Compound & System & Functional & Remark & Isotropic hyperfine parameter for ⁶⁹Ga [MHz] & ⁶⁹Ga hyperfine tensor eigenvalue closest to zero [MHz] & ⁶⁹Ga hyperfine principal value (intermediate in magnitude) [MHz] & Largest-magnitude principal component of the gallium-69 hyperfine interaction [MHz] \\
\hline
low-density amorphous InGaZnO$_4$ (4.75 g/cm³) & Ga atom (neighbours O at 1.82, 1.84, 1.86 and 1.86 Å; nearest metal In at 2.95 Å; 3.3 Å from the defect) at an O vacancy holding one H (charge 0; as H on metal; the missing O was bonded to 2 In and 1 Ga; nearest metals Ga at 1.6 Å, In at 2.3 Å, In at 3.2 Å, Ga at 3.3 Å and In at 3.6 Å) & HSE06 on r²SCAN geometries & not checked against measurements; a learned potential made the glass; this method's Ga and In couplings were 30 to 70% too small in two measured radicals; the isotropic part lacks core polarization; this form is never the stable one in HSE06 & 76.4 & 71.2 & 71.5 & 86.4 \\